DFT-HSE06 gives a regular indium–oxygen bond near the interface of amorphous SiO<sub>2</sub> deposited on amorphous InGaZnO<sub>4</sub> (model 2) (0.4 Å into the amorphous SiO2 from interface 1, total charge 0, reaction: In-O + NH3 → In-NH2 + H-O) (remark: one path at one site in one model; the bonds that change differ from those named; may include a change elsewhere in the stack; not checked against measurements) an initial-state energy, E<sub>IS</sub>, with the lone neutral site and NH<sub>3</sub> in the gas phase as the energy zero of -0.34 eV, an E<sub>TS</sub> − E(site⁰) − E(NH<sub>3</sub>, gas) of 2.63 eV and a final-state energy relative to the isolated neutral site and gas-phase NH<sub>3</sub> of 2.48 eV.